Computed values

With r2SCAN, of the electrons alone, we obtain for pyrite-type PtP2 (space group Pa-3) an optical index n of 4.153 and a birefringence δ of 0.000.
With anisotropic Eliashberg theory in PBEsol, we obtain for BaZr2P3 (space group P-3m1) an anisotropic Eliashberg T_c of 0.2 K.
Calculations on Sc4PbCBi (space group I4mm) with r2SCAN with the coupling to phonons yield a γ (r2SCAN) of 16.15 mJ/(mol K²).
Calculations on Sc6ReSb2 (space group P-62m) with PBE yield a degree of current spin polarization (negative when minority-spin dominated) of 0.0 % and a maximum-to-minimum plasma frequency ratio of 1.19.
Calculations on CsTlCl4 (space group I4_1/a) with HSE06 yield a calculated smallest direct gap of 3.94 eV.
With G0W0@r2SCAN (with r2SCAN's spin-orbit coupling added), we obtain for NaSbSe2 (space group R-3m) a smallest direct bandgap in single-shot GW (G₀W₀) with spin–orbit effects of 1.43 eV and a lowest direct bandgap relative to the fundamental bandgap (one-shot GW with spin-orbit interaction) of 0.25 eV.
With r2SCAN, we obtain for caesium germanium chloride (space group R3m) a volume per atom of 60 Å³ per atom.
With a learned potential, harmonic, on a structure that the potential relaxed and DFT didn't, we obtain for Hf3Ni3Sb4 (space group I-43d) (element: Sb) a frequency of the softest zone-centre optic mode with a machine-learning interatomic potential (negative when imaginary) of 77 cm⁻¹, a highest zone-centre mode wavenumber from an ML force field neglecting LO/TO splitting of 294 cm⁻¹, a phonon ω_min over cell-doubling q (ML potential, < 0 if imaginary) of 59 cm⁻¹, a largest imaginary phonon frequency from a machine-learning potential (given as negative, 0 if none) of 0 cm⁻¹, an upper limit of the phonon spectrum predicted by an ML potential of 294 cm⁻¹ and a MLIP-predicted mean phonon wavenumber of 156 cm⁻¹.